We ran r2SCAN+rVV10 on SrC2-II [C2/c] and found that its magnetic moment per atom is 0.0 μ_B/atom.
When BaSrTiF6 [Aea2] is calculated with r2SCAN+U (remark: the magnetic order is undecided), the magnetic moment per atom is 0.2 μ_B/atom.
When BiSbS [Cm] is calculated with r2SCAN+rVV10, the magnetic moment per atom is 0.0 μ_B/atom.
We ran r2SCAN+rVV10 on Pd3SnO5 [P1] and found that its magnetic moment per atom is 0.0 μ_B/atom.
When Ta4N [P2/m] is calculated with DFT (r2SCAN), the magnetic moment per atom is 0.0 μ_B/atom.
When Ba3Sb2 [I-42d] is calculated with r2SCAN+rVV10, the magnetic moment per atom is 0.0 μ_B/atom.
When Li2NiMn2AlO8 [P212121] is calculated with r2SCAN+U, the magnetic moment per atom is 0.0 μ_B/atom.
When Y3O4 [C2/m] is calculated with DFT (r2SCAN), the magnetic moment per atom is 0.0 μ_B/atom.
We ran r2SCAN+rVV10 on PmP2O6Br [P43212] (remark: 4f moments left out) and found that its magnetic moment per atom is 0.0 μ_B/atom.
When IrAg [P2/m] is calculated with DFT (r2SCAN), the magnetic moment per atom is 0.0 μ_B/atom.
When Sr3BiO5 [P1] is calculated with DFT (r2SCAN), the magnetic moment per atom is 0.0 μ_B/atom.
When Cr2SiO4 [P42/mcm] is calculated with r2SCAN+U, the magnetic moment per atom is 0.0 μ_B/atom.